Simulation summary

| Compound | Symmetry | Case | experiment | Method | Remark | Result |
|---|---|---|---|---|---|---|
| CoPtCu3 | Cm | - | - | r²SCAN | - | calculated band gap 0.00 eV |
| tetragonal Ni7As2Te (100) | I4/mmm | slab thickness = 7.6 Å | - | PET-OMat-S (machine-learned potential) | - | surface energy 0.76 J/m² |
| hexagonal Ba3Sr2Al5Sn | P-6m2 | Si_Al defect (4-fold site), on 1 of 20 sublattice sites | - | r²SCAN | - | density of states within about 0.4 eV of the Fermi level 0.367 states/eV per atom |
| tetragonal Ti2Au | I4/mmm | neutral V_Ti defect, periodic cell with 27 atoms | - | HSE06 | - | density of states within about 0.4 eV of the Fermi level 0.557 states/eV per atom |
| monoclinic Ga3Al2P3Sb2 | Cm | Ge_P defect (site 2 of 2), on 1 of 9 sublattice sites | - | PBEsol | doubtful | substitution energy 1.29 eV |
| tetragonal CrSi (101) | P4/nmm | slab thickness = 10.3 Å | CrSi (P213): work function 3.47 eV (298 K) | SCAN+rVV10 | - | work function 4.89 eV |
| Cd3HgTe4 | Pmm2 | neutral Cd-on-Hg antisite, 32-atom cell, from the pure elements | - | SevenNet-0 (machine-learned potential) | - | formation energy -0.61 eV |
| orthorhombic Pb2HgF6 (110) | Immm | slab thickness = 10.0 Å | - | HSE06 | - | calculated smallest direct gap 4.474 eV |